DFT results

cassiterite (SnO2), substitutional yttrium impurity at the tin site (Y_{Sn}), charge +1, spin 1, about C2v symmetry, nucleus: Sn with 6 O at 2.04 to 2.09 Å, 3.66 Å from the atom with the most spin, mean of 4 alike | DD-PBE0 on HSE06 geometries (remark: the isotropic part lacks core polarization) | a_iso(¹¹⁹Sn): 9.30 MHz | anisotropic ¹¹⁹Sn hyperfine coupling constant b (A∥ = a + 2b): -0.59 MHz